(010)-oriented IrY$_2$Ge surface [P2$_1$/m], 8.2 Å thick / DFT-HSE06 / density of states within about 0.2 eV of the Fermi energy 0.492 states/eV per atom
Ti3Ge [Cmcm], (001) surface, 9.1 Å film / MVS / density of states within about 0.2 eV of the Fermi energy 1.170 states/eV per atom